a-Fe14Pt34Zr52 was studied in DFT (r2SCAN) (remark: a learned potential made the glass), where its density (d) equals 10.742 g/cm³, its average coordination number equals 12.09, its mean bond distance equals 2.984 Å and its formation energy per atom equals -0.665 eV per atom.

Within r2SCAN+rVV10, non-crystalline As27S73 (remark: a learned potential made the glass) is found to have a mass per unit volume of 2.75 g/cm³.